Computed values

| compound | symmetry | method | modulus of elasticity in shear [GPa] | E-modulus [GPa] |
|---|---|---|---|---|
| TaPd₂₃Sb₁₂Te₁₂ | #146 | r2SCAN meta-GGA | 27 | 76 |